r²SCAN predicts that spinel Y2CdS4 (Fd-3m) (at 1 GPa) has an electron effective mass of 0.26 m_e.
revPBE predicts that B4SbAs2P (P-42m) (remark: doubtful) has an electron effective mass of 0.31 m_e.